With r2SCAN+rVV10, we obtain for scandium at the magnesium position in ordered Mg0.75Cd0.25Te (No. 215) (ordered phase of the alloy) a minimum Sc–Te interatomic distance in charge state 0 of 2.87 Å and a scandium displacement from the lattice site in the 0 charge state of 0.00 Å.